Simulation summary

Ta3RuV2N6 in P-6 by LDA → density of states within about 0.4 eV of the Fermi energy 0.505 states/eV per atom
ordered Ba<sub>0.8</sub>Sr<sub>0.2</sub>O in No. 87 by AK13 → mean electronic dielectric constant ε<sub>∞</sub> 3.647, long-wavelength index of refraction (isotropic average) 1.910, n<sub>e</sub> − n<sub>o</sub> 0.004